Computed values

the Σ7 (321) symmetric tilt boundary about [-111] in CsCl-type NiAl with copper in place of nickel (1.09 at/nm² of solute) was studied in r2SCAN (remark: not checked against measurements), where its minimum E_seg with respect to an equivalent bulk NiAl site (negative if bound) equals -0.29 eV.